DFT results

r2SCAN+rVV10 run on Fe2CoNi2(10-11) surface [R-3m], film thickness 6.4 Å finished: average DOS within approximately ±0.2 eV of the Fermi level = 0.824 states/eV per atom, spin polarization near E_F = -65.19 %, maximum spin magnetic moment on a single atom = 3.136 Bohr magnetons
DFT-PBEsol run on SrLaAu3 [Cmcm] finished: average DOS within approximately ±0.2 eV of the Fermi level = 0.524 states/eV per atom, Hill-averaged shear modulus G_H = 20.74 GPa, Young's modulus (Voigt–Reuss–Hill average) = 56.13 GPa, Poisson's ratio (Voigt–Reuss–Hill average) = 0.353, polycrystalline P-wave velocity = 2.950 km s⁻¹, transverse wave speed c_T in a polycrystalline solid = 1.405 km s⁻¹
DFT-HSE06 run on Fe2Pt2Ni5 [C2/m] finished: average DOS within approximately ±0.2 eV of the Fermi level = 0.380 states/eV per atom, spin polarization near E_F = -39.98 %, maximum spin magnetic moment on a single atom = 3.406 Bohr magnetons
rev-vdW-DF2 run on Pd8AuSn2 [Immm], (001) surface, 17.9 Å film finished: average DOS within approximately ±0.2 eV of the Fermi level = 0.488 states/eV per atom